Computed values

Calculations on monoclinic ScInSi<sub>2</sub>O<sub>7</sub> (C2, monoclinic) (at 3 GPa) with mBJ yield a mean electron effective mass of 0.83 m_e.